Computed values

* Be-doped tetragonal (P42/nmc) Hf0.5Zr0.5O2 with Be on 3.12% of cation sites and compensating vacancies on 1.56% of O sites, 0 GPa, Zr16Hf15BeO63 quasirandom supercell, single configuration: r²SCAN+rVV10 effective coordination number around O 3.2, mean interatomic distance from O to its bonded neighbors 2.111 angstrom
* P21/c HfO2 with 9.38% of the cations replaced by Ga and 9.38% by P, 0 GPa, Hf26Ga3P3O64 quasirandom supercell, single configuration: r²SCAN+rVV10 effective coordination number around O 2.8, mean interatomic distance from O to its bonded neighbors 1.988 angstrom
* monoclinic (P21/c) Hf0.5Zr0.5O2 with Gd on 12.5% of the cation sites and compensating vacancies on 3.12% of the O sites, clamped to the polar phase's (001) plane at 0% biaxial strain, in its own lowest orientation, one quasi-random Hf14Zr14Gd4O62 cell: r²SCAN+rVV10 effective coordination number around O 3.3, mean interatomic distance from O to its bonded neighbors 2.140 angstrom
* tetragonal (P42/nmc) Hf0.5Zr0.5O2 with Al on 6.25% of the cation sites, compensating vacancies on 1.56% of the O sites and uncompensated vacancies on 1.56% of the O sites, stress-free, one quasi-random Hf15Zr15Al2O62 cell: r²SCAN+rVV10 effective coordination number around O 3.1, mean interatomic distance from O to its bonded neighbors 2.105 angstrom
* polar Pca2₁ phase of Hf0.5Zr0.5O2 with 18.8 cat.% Sb and compensating vacancies on 4.69% of O sites, 0 GPa, Hf13Zr13Sb6O61 quasirandom supercell, single configuration: r²SCAN+rVV10 effective coordination number around O 3.2, mean interatomic distance from O to its bonded neighbors 2.128 angstrom
* titanium-doped tetragonal-phase Hf0.5Zr0.5O2 (P42/nmc), doping level 6.25% of cation sites, -3% biaxial strain relative to the polar phase's (001) plane, lowest-energy orientation for this phase, one Hf15Zr15Ti2O64 SQS cell: r²SCAN+rVV10 (remark: the tetragonal cell is distorted, and is tetragonal only on average) effective coordination number around O 3.1, mean interatomic distance from O to its bonded neighbors 2.099 angstrom
* antipolar orthorhombic (Pbca) Hf0.5Zr0.5O2 doped with 25 cat.% Ce, 0 GPa, Hf12Zr12Ce8O64 quasirandom supercell, single configuration: r²SCAN+rVV10 effective coordination number around O 3.4, mean interatomic distance from O to its bonded neighbors 2.173 angstrom
* polar orthorhombic (Pca21) Hf0.5Zr0.5O2 with Nb on 6.25% of the cation sites and N on 3.12% of the anion sites, 0 GPa, Hf15Zr15Nb2O62N2 quasirandom supercell, single configuration: r²SCAN+rVV10 effective coordination number around O 3.4, mean interatomic distance from O to its bonded neighbors 2.133 angstrom, effective coordination number around N 3.3, mean interatomic distance from N to its bonded neighbors 2.082 angstrom
* tetragonal (P42/nmc) ZrO2 with Gd on 6.25% of the cation sites, Ti on 3.12% of the cation sites and compensating vacancies on 1.56% of the O sites, stress-free, one quasi-random Zr29Gd2TiO63 cell: r²SCAN+rVV10 effective coordination number around O 3.3, mean interatomic distance from O to its bonded neighbors 2.153 angstrom
* polar o-Hf0.5Zr0.5O2 with 6.25% of the cations replaced by Si, -2% biaxial strain relative to the polar phase's (001) plane, lowest-energy orientation for this phase, one Hf15Zr15Si2O64 SQS cell: r²SCAN+rVV10 effective coordination number around O 3.1, mean interatomic distance from O to its bonded neighbors 2.076 angstrom
* antipolar orthorhombic (Pbca) Hf0.5Zr0.5O2 doped with 12.5 cat.% Ti, 0 GPa, Hf14Zr14Ti4O64 quasirandom supercell, single configuration: r²SCAN+rVV10 effective coordination number around O 3.4, mean interatomic distance from O to its bonded neighbors 2.119 angstrom
* antipolar orthorhombic (Pbca) Hf0.5Zr0.5O2 with Mg on 3.12% of the cation sites and compensating vacancies on 1.56% of the O sites, clamped to the polar phase's (001) plane at 0% biaxial strain, in its own lowest orientation, one quasi-random Zr16Hf15MgO63 cell: r²SCAN+rVV10 effective coordination number around O 3.4, mean interatomic distance from O to its bonded neighbors 2.139 angstrom
* rock salt-type ZnO:Na,Sc (4.17% Na, 4.17% Sc, relative to all cations), 0 GPa, Zn44Na2Sc2O48 quasirandom supercell, single configuration: r²SCAN+rVV10 effective coordination number around O 5.9, mean interatomic distance from O to its bonded neighbors 2.131 angstrom
* P-doped monoclinic Hf0.5Zr0.5O2 (P21/c) with 12.5% of cation sites doped and charge-compensating cation vacancies on 3.12% of cation sites, 0 GPa, Zr14Hf13P4O64 quasirandom supercell, single configuration: r²SCAN+rVV10 effective coordination number around O 2.6, mean interatomic distance from O to its bonded neighbors 1.979 angstrom
* monoclinic P21/c Hf0.5Zr0.5O2 with 3.12% cation-site Cd doping and 1.56% of O sites vacant for charge compensation, 0 GPa, Zr16Hf15CdO63 quasirandom supercell, single configuration: r²SCAN+rVV10 effective coordination number around O 3.4, mean interatomic distance from O to its bonded neighbors 2.134 angstrom
* cerium-doped tetragonal-phase Hf0.5Zr0.5O2 (P42/nmc), doping level 9.38% of cation sites, 0 GPa, Zr15Hf14Ce3O64 quasirandom supercell, single configuration: r²SCAN+rVV10 effective coordination number around O 3.4, mean interatomic distance from O to its bonded neighbors 2.164 angstrom